Computed values

Compound	Symmetry	System	Theory	Energy relative to the unstrained cell [meV/atom]	Uniaxial stress, positive in tension [GPa]
Nb3Si5C8	P3m1, no. 156	uniaxial strain ε = +2.4% along [1-100]	SevenNet-0 (machine-learned potential)	4.512	5.185
FeMn2As	F-43m, no. 216	uniaxial strain ε = -0.5% along [111]	SevenNet-0 (machine-learned potential)	0.119	-0.660